Calculated properties

crystal	space group	system	method	remark	result
Nb3VMo2Si2	Pmm2	-	PET-OMat-S (machine-learned potential)	-	aggregate shear-wave velocity VS 3.482 km s⁻¹; θD from the mean sound velocity 463.5 K
Ag5Cu4	Fmmm	(010) face, 8.1 Å film	r2SCAN	-	E_vac − EF 4.29 eV
Ca3Cu2Ni2As4	P-3m1	titanium substitutional on calcium (next to 6 As and 6 Cu), 1 in 9	PBEsol	-	substitution energy E_sub 1.96 eV
Ag2Cu	Fmmm	-	PBEsol	-	D(E) averaged from about 0.2 eV below to about 0.2 eV above EF 0.276 states/eV per atom
RbTcF6	R-3m	-	PBEsol	-	calculated band gap Eg 0.00 eV
Pd2Ag7	P-31m	(10-10) surface, 12.8 Å film	EAM (force field)	-	specific surface energy 1.25 J/m²
Sr3Zn2Sn4	C2/m	(110) face, 8.7 Å film	HSE06	-	D(E) averaged from about 0.2 eV below to about 0.2 eV above EF 0.373 states/eV per atom
Na5InS4	P21/m	(001) face, 15.6 Å film	HISS	-	ionization potential 5.19 eV
Ba2SrCl6	P-62m	I substituting for Cl (12-fold site), 1 in 36	AM05	doubtful: it includes the strain energy of another functional's geometry	substitution energy E_sub 1.67 eV
hexagonal yttrium oxide	P-3m1	gadolinium substitutional on yttrium, 1 in 18	MACE-MPA-0 (machine-learned potential)	-	substitution energy E_sub 0.14 eV
BiSbAs2	R3m	tin substitutional on antimony, 1 in 7	r2SCAN	-	D(E) averaged from about 0.4 eV below to about 0.4 eV above EF 0.162 states/eV per atom
ZrNb4Mn5	P4/mmm	(101) surface, 6.0 Å film	PET-OMat-S (machine-learned potential)	-	specific surface energy 2.57 J/m²
SnSTe	I41md	Se substituting for Te, 1 in 8	HSE06	doubtful: this method may have relaxed the cell to another structure than the given one	D(E) averaged from about 0.4 eV below to about 0.4 eV above EF 0.154 states/eV per atom
TiPt3SSe7	Cm	In substituting for Pt (site 3 of 3), 1 in 6	r²SCAN+D3(BJ)	-	a-axis lattice constant 22.59 Å; b lattice parameter 3.688 Å; c 6.402 Å; average nearest-neighbor distance at the 6-coordinate dopant site 2.669 Å; volumetric strain based on volume per atom -0.428 %
antiperovskite Ca3SnO	-	bromine substitutional on oxygen, 1 in 8	TM	doubtful: it includes the strain energy of another functional's geometry	substitution energy E_sub 5.11 eV
Fe5NiAl6	Cmmm	(010) surface, 6.0 Å film	HISS	-	D(E) averaged from about 0.2 eV below to about 0.2 eV above EF 0.209 states/eV per atom; spin polarisation near the Fermi level 45.72 %; max. atomic spin moment ms 2.695 μB
FrLiMgTe2	I-4m2	-	PBEsol	-	θD from the mean sound velocity 162.5 K
double perovskite LiLa2NbO6	-	(010) face, 8.6 Å film	HSE06	-	calculated minimum direct band gap 4.904 eV
NiAs-type niobium monosulfide	-	(11-20) face, 9.8 Å film	PBEsol	-	E_vac − EF 4.00 eV
MgPbBr4	P2/m	sheet, 2 layers	r²SCAN+D3(BJ)	-	calculated minimum direct band gap 4.016 eV
alpha-copper(II) orthovanadate	P-1	ruthenium substitutional on vanadium, 1 in 4	r²SCAN+rVV10	-	net μ_spin per cell 5 μB; max. atomic spin moment ms 0.654 μB
La3Pd	Cmcm	neutral interstitial lanthanum, 24-atom cell	r2SCAN	-	D(E) averaged from about 0.4 eV below to about 0.4 eV above EF 1.156 states/eV per atom
Ag4TeO4S	P213	phosphorus substitutional on sulfur, 1 in 4	SevenNet-l3i5 (machine-learned potential)	-	substitution energy E_sub -2.44 eV
Sc2ZrZn	P4/mmm	(110) face, 4.5 Å film	HSE06	-	calculated band gap Eg 0.00 eV